Simulation summary

Calculations on LaPt2Zn2 in I4/mmm, No. 139 with PBEsol+SOC yield an electron-phonon coupling parameter λep of 0.50, a percentage of the electron-phonon coupling constant λ from the three lowest branches of 59 %, a SC transition temperature (Tc) of 0.40 K, a superconducting critical temperature Tc (anisotropic calculation) of 0.44 K, a critical temperature Tc estimated with McMillan's equation of 0.51 K and an Allen–Dynes Tc of 0.52 K. With r2SCAN+SOC, we obtain for holes in La2SiO5 in C2/c, No. 15 (remark: The holes are so heavy that they may hop rather than move in bands, which the calculation assumes) a thermopower S with 1e+18 carriers/cm³ at 300 K of 703 uV/K, a thermopower S with 1e+19 carriers/cm³ at 300 K of 505 uV/K, a thermopower S with 1e+20 carriers/cm³ at 300 K of 309 uV/K and a thermopower S with 1e+21 carriers/cm³ at 300 K of 128 uV/K. Calculations on electrons in B1 KBr with HSE06+SOC yield a thermopower S with 1e+18 carriers/cm³ at 900 K of -512 uV/K, a thermopower S with 1e+19 carriers/cm³ at 900 K of -316 uV/K and a thermopower S with 1e+20 carriers/cm³ at 900 K of -138 uV/K. Calculations on holes in AgCuGa2O4 in P-6m2 with r2SCAN+SOC (remark: The undoped crystal's own electrons and holes change the coefficient by 10 μV/K or more up to 10¹⁹ per cm³ at 600 K and up to 10²⁰ at 900 K, and the second set's often at heavier doping and lower temperature too. Those values, of which some even have their sign reversed, hang on the gap, and on giving electrons and holes the same relaxation time. r2SCAN usually makes a gap too narrow. HSE06 gives these bands a gap of 1.64 eV) yield a thermopower S with 1e+18 carriers/cm³ at 600 K of 16 uV/K, a thermopower S with 1e+19 carriers/cm³ at 600 K of 596 uV/K, a thermopower S with 1e+20 carriers/cm³ at 600 K of 428 uV/K and a thermopower S with 1e+21 carriers/cm³ at 600 K of 224 uV/K. Calculations on Zr2InN in P63/mmc (at 600 K) with DFT (r2SCAN) yield a heat-carrier mean free path (median) of 12 nm, a median group velocity of heat-carrying phonons of 2.3 km/s and a median phonon lifetime (heat-carrying modes) of 5.2 ps. With DFT (r2SCAN), we obtain for normal spinel Mg2SnO4 an average vibrational frequency of the magnesium atoms of 342 cm⁻¹, an average vibrational frequency of the tin atoms of 202 cm⁻¹ and an average vibrational frequency of the oxygen atoms of 457 cm⁻¹. Calculations on GaSb3(PO4)6 in R3 (at 600 K) with DFT (r2SCAN) yield a lattice thermal conductivity along the a axis within a single 100 nm grain of 1.3 W/m·K, a κL ∥ b (within one 100 nm grain) of 1.3 W/m·K and a lattice thermal conductivity along the c axis within a single 100 nm grain of 1.3 W/m·K. Calculations on electrons in Ba2AuSb in Fm-3m, No. 225 with HSE06+SOC yield a thermopower S with 1e+18 carriers/cm³ at 600 K of -576 uV/K, a thermopower S with 1e+19 carriers/cm³ at 600 K of -380 uV/K, a thermopower S with 1e+20 carriers/cm³ at 600 K of -194 uV/K and a thermopower S with 1e+21 carriers/cm³ at 600 K of -66 uV/K. Calculations on Cu2As in P4/nmm, No. 129 with DFT (r2SCAN) yield a bulk resistivity at room temperature of 14.0 μΩ cm. Calculations on holes in Pb2PdBr6 in P21/c with HSE06+SOC yield a maximum power factor divided by relaxation time at 300 K of 7.2 ×10¹⁰ W/(m K² s), a maximum power factor divided by relaxation time at 600 K of 9.5 ×10¹⁰ W/(m K² s) and a maximum power factor divided by relaxation time at 900 K of 10 ×10¹⁰ W/(m K² s). With DFT (r2SCAN), we obtain for BaYbSi4N7 in P6_3mc, No. 186 a ΔE_hull of 0.0 meV/atom, an E_coh per atom of 5.74 eV per atom, a density of 5.61 g/cm^3 and a ΔHf (incl. SOC) of -1.420 eV per atom. Calculations on electrons in Tl2Pt2O7 in Fd-3m with r2SCAN+SOC (remark: The undoped crystal's own electrons and holes change the coefficient by 10 μV/K or more up to 10¹⁸ per cm³ at 900 K, and the second set's often at heavier doping and lower temperature too. Those values hang on the gap, and on giving electrons and holes the same relaxation time. r2SCAN usually makes a gap too narrow. HSE06 gives these bands a gap of 1.70 eV) yield a maximum power factor divided by relaxation time at 300 K of 2.8 ×10¹⁰ W/(m K² s), a maximum power factor divided by relaxation time at 600 K of 7.5 ×10¹⁰ W/(m K² s) and a maximum power factor divided by relaxation time at 900 K of 13 ×10¹⁰ W/(m K² s).